Computed values

When the fcc Rh(111) / 1 atomic plane of bcc W(110) / fcc Rh(111) junction (written from the bottom layer up, lattice-matched with 6:5:6 surface cells, strains up to 2.6%, close-packed rows misoriented by 19° at the lower interface and 19° at the upper, upper lead a twin of the lower) is calculated with r2SCAN + Landauer transport (remark: this method missed its lab check on sharp joins of pure metals; an idealized interface; a layer is distorted or partly rebuilt; it has moments that may be an artifact), the Sharvin-corrected specific resistance is 0.984 fΩ m², the R̄ is 68.7 % and the specific Landauer conductance (per unit area) is 0.6988 ×10¹⁵ S/m².

We ran LAK + Landauer transport on the (102) twin boundary in C54 TiSi<sub>2</sub> (a-axis shortest, c-axis longest) (remark: the same calculation in r2SCAN missed its lab check on pure metals' clean boundaries; may not be converged) and found that its Sharvin-corrected specific resistance is 1.69 fΩ m², its R̄ is 50.8 % and its specific Landauer conductance (per unit area) is 0.3013 ×10¹⁵ S/m².

When the Σ57 (871)[-111] symmetric tilt grain boundary in fcc Cu is calculated with PBEsol + Landauer transport (remark: the same calculation in r2SCAN missed its lab check; a lower structure may exist; may depend on the cell's size), the Sharvin-corrected specific resistance is 0.0639 fΩ m², the R̄ is 6.96 % and the specific Landauer conductance (per unit area) is 1.089 ×10¹⁵ S/m².

We ran LAK + Landauer transport on the Σ59 (3 3 10)[1-10] symmetric tilt grain boundary in bcc Mo (remark: the same calculation in r2SCAN missed its lab check) and found that its Sharvin-corrected specific resistance is 0.990 fΩ m², its R̄ is 53.9 % and its specific Landauer conductance (per unit area) is 0.5443 ×10¹⁵ S/m².

When bcc-W(110)/Cl/bcc-W(110) with an interfacial Cl areal density of 7 nm⁻² (layers listed bottom to top, close-packed directions aligned) is calculated with PBEsol+SOC + Landauer transport (remark: the same calculation in r2SCAN missed its lab check on sharp joins of pure metals; an idealized interface; a lower structure may exist), the Sharvin-corrected specific resistance is 1.69 fΩ m², the R̄ is 55.8 % and the specific Landauer conductance (per unit area) is 0.3299 ×10¹⁵ S/m².

We ran r2SCAN + Landauer transport on the Σ19 (116)[1-10] symmetric tilt grain boundary in CsCl-type NiAl (remark: this method missed its lab check on pure metals' clean boundaries) and found that its Sharvin-corrected specific resistance is 0.542 fΩ m², its R̄ is 34.9 % and its specific Landauer conductance (per unit area) is 0.6439 ×10¹⁵ S/m².

When the Σ3 (552)/(112)[1-10] asymmetric tilt grain boundary in CsCl-type RhAl is calculated with r2SCAN + Landauer transport (remark: this method missed its lab check on pure metals' clean boundaries), the Sharvin-corrected specific resistance is 2.73 fΩ m², the mean electron reflection probability for incidence from the (552) grain is 53.0 %, the mean electron reflection probability for incidence from the (112) grain is 54.2 % and the specific Landauer conductance (per unit area) is 0.1963 ×10¹⁵ S/m².

We ran LAK + Landauer transport on the Mo (bcc)/RuAl (CsCl prototype) junction with both layers (110)-oriented (bottom-to-top order, commensurate at 4:2 surface unit cells, ≤2.8% strain, close-packed directions aligned) (remark: the same calculation in r2SCAN missed its lab check on sharp joins of pure metals; an idealized interface) and found that its Sharvin-corrected specific resistance is 2.98 fΩ m², its mean reflection coefficient for electrons arriving from the bottom Mo layer is 77.9 %, its mean electron reflection probability for incidence from the upper RuAl is 79.6 % and its specific Landauer conductance (per unit area) is 0.2640 ×10¹⁵ S/m².

When the θ-CuAl<sub>2</sub> grain boundary (asymmetric, 60°, planes (-3 3 -4)/(0 3 -1)) is calculated with r2SCAN + Landauer transport (remark: this method missed its lab check on pure metals' clean boundaries), the Sharvin-corrected specific resistance is 0.541 fΩ m², the mean electron reflection probability for incidence from the (-3 3 -4) grain is 35.5 %, the mean electron reflection probability for incidence from the (0 3 -1) grain is 32.8 % and the specific Landauer conductance (per unit area) is 0.6321 ×10¹⁵ S/m².

When WSi<sub>2</sub> (C11b) (413) twin boundary is calculated with r2SCAN + Landauer transport (remark: this method missed its lab check on pure metals' clean boundaries; sensitive to the cell, as the crystal has few channels; may not be converged), the Sharvin-corrected specific resistance is 28.4 fΩ m², the R̄ is 80.0 % and the specific Landauer conductance (per unit area) is 0.02819 ×10¹⁵ S/m².

We ran PBEsol + Landauer transport on the C49 ZrSi2(001) / 4 atomic planes of hcp Ru(0001) / C49 ZrSi2(001) junction (layers named in order from the bottom, domain matching 4:17:4 in surface cells, strain within 2.5%, close-packed rows offset in azimuth by 10° then 10° relative to the preceding layer) (remark: the same calculation in r2SCAN missed its lab check on sharp joins of pure metals; an idealized interface; may not be converged) and found that its Sharvin-corrected specific resistance is 5.43 fΩ m², its R̄ is 67.2 % and its specific Landauer conductance (per unit area) is 0.1238 ×10¹⁵ S/m².

We ran LAK + Landauer transport on the fcc Al(111)/C (8 atoms/nm²)/fcc Al(111) interface (aligned leads with parallel close-packed rows, layers given bottom to top) (remark: the same calculation in r2SCAN missed its lab check on sharp joins of pure metals; an idealized interface) and found that its Sharvin-corrected specific resistance is 0.621 fΩ m², its R̄ is 46.0 % and its specific Landauer conductance (per unit area) is 0.7410 ×10¹⁵ S/m².